DFT results

## SrCuAuSn2 (P1, No. 1)
WC results
remark: doubtful: it includes the strain energy of another functional's geometry
formation energy referenced to the C2/m phases of SrCu2Sn2 and SrAu2Sn2: 2.378 meV per atom